Formula  Space group  System  Theory  Remark  b(⁹¹Zr) (axial hf coupling, A∥ = a + 2b) [MHz]
monoclinic ZrO2  P21/c  Al on Zr's site next to N on O's site, charge +3, spin 1/2, on the O site with 3 Zr at a mean 2.09 Å, about C1 symmetry, nucleus: Zr with 7 O at 2.07 to 2.31 Å, 3.23 Å from the atom with the most spin  HSE06 hybrid DFT  the isotropic part lacks core polarization  -3.12
HfZrO4  Pc  Al on Zr's site next to Al on Zr's site, polar orthorhombic phase, Hf and Zr in alternate (001) planes, charge -1, spin 1/2, about C1 symmetry, nucleus: Zr with 7 O at 2.04 to 2.32 Å, 3.55 Å from the atom with the most spin  PBEsol on HSE06 geometries  this charge is never the stable one; the isotropic part lacks core polarization  -0.63
monoclinic HfO2  P21/c  Al on Hf's site next to Zr on Hf's site, charge 0, spin 1/2, about C1 symmetry, nucleus: Zr with 7 O at 2.05 to 2.42 Å, part of the defect, 4.75 Å from the atom with the most spin  PBEsol on HSE06 geometries  a lower, rearranged state exists; the isotropic part lacks core polarization  -0.15
tetragonal ZrSiO4  I41/amd, #141  Al replacing Si, charge +1, spin 1, about C2 symmetry, nucleus: Zr with 8 O at 2.06 to 2.30 Å, 2.22 Å from the atom with the most spin, mean of 2 alike  HSE06 hybrid DFT  a lower, rearranged state exists; the isotropic part lacks core polarization  0.24
α-quartz SiO2  P3221  Zr on Si's site next to interstitial O, charge -1, spin 1/2, about C1 symmetry, nucleus: Zr with 5 O at 1.95 to 2.06 Å, part of the defect, 2.06 Å from the atom with the most spin  DD-PBE0 on HSE06 geometries  the isotropic part lacks core polarization  0.91
alpha-Al2O3  R-3c  Zr on Al's site next to interstitial H, charge -2, spin 1, about C3 symmetry, nucleus: Zr with 1 H at 1.78 Å and 6 O at 2.15 to 2.26 Å, part of the defect and with the most spin  HSE06 hybrid DFT  hardly checked against measurements for such a metal; the orbital term is left out, and may be large; the isotropic part lacks core polarization  7.72